Computed values

MACE-MPA-0 (machine-learned potential) run on CoNiAl₂ (P4/mmm, No. 123) finished: volume = 11.8 Å³ per atom
GGA-PBE run on ZrSiC₂ (Pmc2₁, No. 26) finished: volume = 13.0 Å³ per atom